Computed values

At the revTPSS level, BaSrRh4Ge2As2 [Amm2, orthorhombic] (remark: doubtful: it includes the strain energy of another functional's geometry) shows an energy relative to the composition-weighted average of BaRh2GeAs and SrRh2GeAs in their I4mm forms of 11.84 meV per atom.